Calculated properties

compound & space group & case & theory & remark & result \\
\hline
Lu$_3$Sc$_3$Se$_4$S$_4$ & P$\bar{1}$ & - & MACE-MPA-0 (machine-learned potential) & - & volume 22.8 Å³ per atom \\
Ca$_3$Pt$_2$In$_3$ & P31m & point defect Pd$_{Pt}$, on 1 of 6 sublattice sites & LDA & - & density of states within about 0.4 eV of the Fermi level 0.556 states/eV per atom \\
ScPtSn & - & (10$\bar{1}$0)-oriented slab, with a thickness of about 8 Å & PBEsol & - & lattice constant a 4.498 Å; lattice constant b 6.670 Å; mean distance to the nearest neighbour 2.693 Å; height between the outermost atoms 6.763 Å \\
ordered Hf$_{0.5}$Zr$_{0.5}$PdGe$_2$ & P4mm & - & HSE06 & - & calculated band gap 0.00 eV \\
Au$_2$In$_2$BiSb & P$\bar{4}$m2 & point defect Sn$_{In}$ (site 1 of 2), doped with 25% tin & LDA (VWN) & - & density of states within about 0.4 eV of the Fermi level 0.440 states/eV per atom \\
TiSn$_3$S$_2$Se$_6$ & P3m1 & - & PBEsol+DMFT & - & largest lasting moment of a d shell in the paramagnet 0.000 μB; largest instantaneous moment of a d shell 1.442 μB \\
RuAl$_2$ & I4/mmm & point defect Hg$_{Al}$, doped with 5.56% mercury & MS0 & - & calculated gap between filled and empty levels 0.000 eV \\
Zr$_4$PdAg(110) & P4/mmm & d$_{slab}$ = 9.3 Å & PBEsol & - & work function 3.77 eV \\
MgIrO$_4$ & Pnc2 & point defect P$_{O}$ (next to 2 Ir and 1 Mg), on 1 of 16 sublattice sites & PBEsol & - & density of states within about 0.4 eV of the Fermi level 0.633 states/eV per atom \\
ordered BaSe$_{0.2}$S$_{0.6}$Te$_{0.2}$ & Cm & - & PBEsol & - & energy of mixing from Ba5Se4Te and Ba5S4Te in the I4/m structure 2.673 meV/atom \\
BeZnGe$_2$As$_4$ & I$\bar{4}$2m & point defect Se$_{As}$, on 1 of 16 sublattice sites & r²SCAN & - & lattice constant a 5.579 Å; lattice constant c 10.93 Å; mean distance from the doped site to its 4 nearest neighbours 2.473 Å; change in volume per atom 0.992 % \\
ordered Mg$_{0.875}$Zn$_{0.125}$ & P3m1 & - & vdW-DF2 & - & density of states within about 0.4 eV of the Fermi level 0.371 states/eV per atom \\
niobium(IV) telluride (NbTe$_2$) & P6$_3$/mmc & nanosheet, 3L & OFR2 & - & work function 4.63 eV \\
LaNiSi$_2$ & - & (11$\bar{2}$0)-oriented slab, ~8 Å thick, indexed on the ordered crystal's axes, outermost La replaced by Y & PBEsol & - & density of states within about 0.2 eV of the Fermi level 0.439 states/eV per atom \\
rock-salt hafnium(III) nitride & - & - & HISS & - & density of states within about 0.4 eV of the Fermi level 0.233 states/eV per atom \\
Sc$_6$WSb$_2$(10$\bar{1}$0) & P$\bar{6}$2m & d$_{slab}$ = 13.1 Å & MACE-MPA-0 (machine-learned potential) & - & surface energy 0.94 J/m² \\
IrPdSi & F$\bar{4}$3m & - & r²SCAN & - & density of states within about 0.4 eV of the Fermi level 0.361 states/eV per atom \\
WMo$_2$S$_6$ & Cm & nanosheet, 1 layer thick & r2SCAN+D3(BJ) & - & mean distance to the nearest neighbour 2.401 Å; height between the outermost atoms 3.112 Å; lattice constant a 5.495 Å \\
La$_3$Y$_2$Au$_3$(010) & Immm & d$_{slab}$ = 8.0 Å & r²SCAN & - & work function 3.16 eV \\
TiV$_5$(100) & Cmmm & d$_{slab}$ = 8.6 Å & PBEsol & - & surface energy 2.47 J/m² \\
BaPdGe2 & R-3m & (11-20) surface, 12.8 Å film & LDA & - & work function 3.53 eV \\
Si$_5$C$_7$ & Pmm2 & point defect Si$_{C}$[0] (site 6 of 7), 48 atoms per supercell & HSE06 & - & density of states within about 0.4 eV of the Fermi level 0.095 states/eV per atom \\
Tl$_4$InI$_5$(010) & Immm & d$_{slab}$ = 10.3 Å & r²SCAN & - & surface energy 0.10 J/m² \\
Cr$_4$Ga(100) & I4/m & d$_{slab}$ = 9.5 Å & r²SCAN & doubtful & net magnetic moment 0.01 μB per atom \\
VMnCoSi(110) & F$\bar{4}$3m & d$_{slab}$ = 5.9 Å & optPBE-vdW & - & net magnetic moment 0.06 μB per atom \\
Ag2In3Sn2 & C2/m & - & r2SCAN+SOC & doubtful & density of states within about 0.2 eV of the Fermi level 0.340 states/eV per atom \\
GdRuO$_4$(001) & P2$_1$/c & d$_{slab}$ = 3.6 Å & HSE06 & not the ground state & largest spin moment on one atom 6.895 μB \\
Ta2VRh & P42/mmc & Sc substituting for Ta, 1 in 16 & PBEsol & - & substitution energy 0.31 eV \\
Sn$_6$Te$_7$S$_2$ & P1 & - & r2SCAN+rVV10 & - & density 6.143 g/cm³; mean distance to the nearest neighbour 2.845 Å; lattice constant a 7.211 Å; lattice constant b 7.227 Å; lattice constant c 10.21 Å; mean distance from Te to its 3 nearest neighbours 2.986 Å \\
Cu$_2$HfS$_3$(100) & P2$_1$/m & d$_{slab}$ = 12.1 Å & rev-vdW-DF2 & - & electron affinity 4.55 eV \\
platinum (Pt) & - & (111)-oriented slab, thickness ≈ 9 Å, Pd substituted for the outermost Pt & r²SCAN & - & work function 5.19 eV \\
MoPd$_3$(11$\bar{2}$0) & R$\bar{3}$m & d$_{slab}$ = 11.0 Å & HISS & - & calculated band gap 0.00 eV \\